{"formula": "RhSi", "sg": "Pnma", "case": "randomly distributed Si vacancies, 12.0 per 100 lattice sites, or 24% of the Si sites", "xc": "r2SCAN on PBEsol geometries", "remark": "the lattice partly rebuilt itself on relaxing; a cell changed shape, which a film might not allow; not fully relaxed", "g(EF), electronic density of states per atom at the Fermi level [states/(eV atom)]": 0.40}
{"formula": "Cu", "sg": "Fm-3m", "case": "substrate-free layer, 1.24 nm thick, parallel to the (111) plane, 6 atomic layers, with 9 Cl atoms/nm² adsorbed in an ordered layer on the top face", "xc": "RPBE on rescaled r2SCAN geometries", "DOS at EF per conductor atom [states/(eV atom)]": 0.351}